Calculated properties

formula & symmetry & case & method & remark & result \\
\hline
(111) intermetallic MnCo$_{3}$ surface & Pm$\bar{3}$m & 3.9 Å slab & vdW-DF-C09 & doubtful & N(E) within ~0.2 eV of E$_{F}$ 2.212 states/eV per atom \\
ordered InAl$_{0.75}$Ga$_{0.25}$Se$_{3}$ & R3 & neutral In vacancy defect (v$_{\mathrm{In}}$) (site 1 of 4), cell size N$_{atoms}$ = 40 & DFT (LDA) & doubtful: the moment doesn't fit the electron count, so bands are partly filled on this k-mesh & total spin moment m$_{s}$ of the cell 1.283 μB; maximum site-projected spin moment 0.200 μB \\
In2Ga3P2Sb3 & Imm2 & - & PET-MAD-S 1.6 (machine-learned potential) & - & volume per atom 27.3 Å³/atom \\
AgCuS (silver copper sulfide) & Pnma & (010) face, 5.9 Å slab & DFT-PBEsol & - & CBM depth below vacuum 3.97 eV \\